## the reaction Rh(acac)(CO)2(g) + 3/2 Al(CH3)3(g) → Rh(s) + 3/2 Al(acac)(CH3)2(g) + 1/8 Hacac(g) + 3/8 CO2(g), Hacac: acetylacetone (enol), acac: acetylacetonate
ωB97M(2) with measured sublimation enthalpies results
remark: the same calculation in ωB97M-V missed its lab check
ΔH_298K for the reaction: -4.03 eV

## reaction Ru(cymene)(chd)(g) + 5 HCHO(g) → Ru(s) + 8 C2H2(g) + 5 CO(g) + 8 H2(g), chd: 1,3-cyclohexadiene, cymene: p-cymene
ωB97M-V with measured sublimation enthalpies results
remark: this method missed its lab check
ΔH_298K for the reaction: 18.05 eV

## the reaction MoHCp(CO)3(g) + 5/2 HCHO(g) → Mo(s) + 5/2 C2H2(g) + 11/2 CO(g) + 3 H2(g)
ωB97M(2) with measured sublimation enthalpies results
remark: the same calculation in ωB97M-V missed its lab check
ΔH_298K for the reaction: 6.42 eV

## reaction Ir(cod)Cp(g) + 5/4 CH3CH(CH3)OH(g) → Ir(s) + 13/8 cod(g) + 5/4 CH3C(CH2)OH(g), cod: 1,5-cyclooctadiene
ωB97M(2) with measured sublimation enthalpies results
remark: the same calculation in ωB97M-V missed its lab check
ΔH_298K for the reaction: 1.67 eV

## the reaction TaCp(CO)4(g) + 3/2 [AlCl3]2(g) + 5 H2(g) → Al3Ta(s) + CpH(g) + 4 CO(g) + 9 HCl(g)
ωB97M-V with measured sublimation enthalpies and rev-vdW-DF2's formation energy of the solid results
remark: this method missed its lab check
ΔH_298K for the reaction: 12.27 eV